Computed values

According to r²SCAN+rVV10 shifted to the HSE06 gap, C12H14N2NiO4 [C2/c] has a refractive index at long wavelengths of 1.69, an electronic permittivity of 2.84, a refractive index at 589 nm of 1.72, a birefringence at long wavelengths of 0.128, a birefringence at 589 nm of 0.144 and a Abbe number of 27.
According to DFT (r2SCAN), ScMg2ZrCu2Au2 [P-4m2] has a states at Fermi level with spin-orbit coupling of 0.59 per eV per atom.